DFT results

When a Se_Mo (q = 0) center (next to 6 S) in Mo₂V₂S₅Se₃ (space group Pm) (24-atom host supercell) is calculated with vdW-DF2, the electronic density of states near the Fermi level (within about 0.4 eV) is 0.497 states/eV per atom.
We ran r²SCAN on a Ru_Fe center (site 1 of 3) in Ti₄Fe₃Pd (space group P4/mmm) (1/12 substitution) (remark: doubtful) and found that its energy of substitution is -0.98 eV.
When PtTa₂Te₂Se₄ (space group C2/m) is calculated with SevenNet-0 (machine-learned potential) (remark: doubtful: it includes the strain energy of another functional's geometry), the energy relative to the composition-weighted average of PtTa₂Se₆ and PtTa₂Te₆ in their C2/m forms is 6.166 meV atom⁻¹.
When Fe5GaAl4 (space group P4/mmm) is calculated with r²SCAN (remark: doubtful: it relaxed to a cell whose proportions differ from the given one's by over 8%), the enthalpy of formation is -0.11 eV per atom.
We ran r²SCAN on the (100) surface of Na2SrCoO4 (space group I-4) (5.7 Å film) and found that its γ_surf is 0.76 J/m^2.
We ran PBEsol on a (0001)-oriented film of YbAl₂Ge₂ (roughly 14 angstroms thick) and found that its work function Φ is 4.20 eV.
When Sc₄PS₄ (space group I4/m) is calculated with PBEsol, the electronic density of states near the Fermi level (within about 0.4 eV) is 0.282 states/eV per atom.
We ran r²SCAN on RhNiAl2 (space group Fm-3m) and found that its electronic density of states near the Fermi level (within about 0.2 eV) is 0.587 states/eV per atom and its mean carrier speed at the Fermi energy is 4.993 10⁵ m/s.
When Ni₄Cu₄AlIn₅ (space group Amm2) is calculated with r2SCAN+rVV10, the electronic density of states near the Fermi level (within about 0.4 eV) is 0.378 states/eV per atom.
We ran SG4 on Rb₂AgBiCl₆ (space group I4/m) and found that its CBM effective mass is 0.48 m_0.
We ran LDA on a ScV₂Ga₄(101) slab (space group I4/mmm) (d_slab = 12.0 Å) and found that its electronic density of states near the Fermi level (within about 0.2 eV) is 0.844 states/eV per atom.
We ran r2SCAN+D3(BJ) on BiSbSe₄ (space group P-1) and found that its V/N is 28.8 Å³ per atom.
When a neutral Ni-on-Pt antisite in Co2PtNi (space group I4/mmm) (36-atom cell, from the pure elements) is calculated with MS-PBEl (remark: doubtful: it includes the strain energy of another functional's geometry), the formation energy E_f is 0.58 eV.
When TaW₃MoN₅ (space group P3m1) is calculated with HSE06, the electronic density of states near the Fermi level (within about 0.4 eV) is 0.372 states/eV per atom.
When a V_Te (q = 0) center in HgZn₂Se₂Te (space group P3m1) (24-atom host supercell) is calculated with r²SCAN, the mean outward displacement of first-shell atoms from the defect site is -0.417 angstrom and the largest displacement magnitude among host-lattice atoms is 2.744 angstrom.
When a (001)-oriented film of FeAs (approx. thickness 9 Å, Bi instead of the outermost As) is calculated with PBEsol+DMFT, the largest screened d-shell local moment in the paramagnetic phase is 1.889 μ_B and the highest instantaneous on-site magnetic moment of the d electrons is 2.315 μ_B.
We ran HSE06 on a (11-20)-oriented film of ZrTa₂WC₄ (roughly 8 angstroms thick) and found that its calculated electronic band gap is 0.00 eV.
When a C_B center in LaNi₄B (space group P6/mmm) (1/6 substitution) is calculated with PBEsol, the energy of substitution is 1.15 eV.
When an Oᵢ (q = 0) center in sudovikovite (PtSe₂) (27-atom simulation cell, Se-rich chemical potentials) is calculated with r2SCAN+D3(BJ), the formation energy E_f is 0.00 eV.
We ran SevenNet-l3i5 (machine-learned potential) on a neutral Pt-on-Co antisite in ZrCoPt2 (space group I4/mmm) (36-atom cell, from the pure elements) and found that its formation energy E_f is -0.79 eV.
We ran MS-PBEl on a Nb₂Ru(11-20) slab (space group P-3m1) (d_slab = 4.5 Å) and found that its calculated electronic band gap is 0.00 eV.
When an ordered ZnS₀.₂₅Se₀.₇₅(11-20) slab (space group P3m1) (d_slab = 9.8 Å) is calculated with PBEsol+D3(BJ), the ionization potential is 5.96 eV.
When a neutral O vacancy (site 1 of 8) in CdZnGeO4 (space group Cm) (28-atom cell, from the pure elements) is calculated with vdW-DF-C09 (remark: doubtful: it includes the strain energy of another functional's geometry), the formation energy E_f is 4.25 eV.
When Ba substituting for Nb in Ca2Nb2O7 (space group Fd-3m) (1 in 8) is calculated with r²SCAN, the length of lattice vector a is 10.56 angstrom, the average nearest-neighbor distance at the 6-coordinate dopant site is 2.585 angstrom and the relative variation of the volume per atom is 3.729 %.
When Au substituting for Ni in Mn2Rh9Ni (space group P4/mmm) (1 in 4) is calculated with N12 (remark: doubtful), the electronic density of states near the Fermi level (within about 0.4 eV) is 1.417 states/eV per atom, the spin polarization around the Fermi energy is 28.24 %, the M_tot per cell is 16.42 μ_B and the maximum local spin moment is 2.841 μ_B.
When a Ta_Ca center in SrCaRh₂Ge₂ (space group P4mm) (1/4 substitution) is calculated with MS0, the electronic density of states near the Fermi level (within about 0.4 eV) is 0.480 states/eV per atom.
When TiCoAs (space group Pnma) is calculated with PBEsol+DMFT, the calculated electronic band gap is 0.00 eV.
We ran HSE06 on a Tl_Al center in La₅Ag₄Al (space group P4/mmm) (1/4 substitution) and found that its energy of substitution is -0.10 eV.
We ran PET-OMat-S (machine-learned potential) on an Ag_Mg center in Mg₄As₃ (space group I-43d) (1/16 substitution) and found that its energy of substitution is 1.34 eV.
We ran LDA on an Yᵢ (q = 0) center in Y₃NiIn₃Si₂ (space group P31m) (27-atom host supercell) and found that its electronic density of states near the Fermi level (within about 0.4 eV) is 0.544 states/eV per atom.
We ran SevenNet-l3i5 (machine-learned potential) on a CaAlAsO(11-20) slab (space group P6₃mc) (d_slab = 9.7 Å) and found that its γ_surf is 0.64 J/m^2.
We ran LDA on a CoPtNi₅(11-20) slab (space group R3m) (d_slab = 6.4 Å) and found that its work function Φ is 4.60 eV.